{"formula": "CsCl-type TaMo", "xc": "SCAN", "remark": "doubtful: it includes the strain energy of another functional's geometry", "enthalpy of mixing ΔH_mix with respect to pure Im-3m molybdenum and Im-3m tantalum [meV per atom]": -203.7}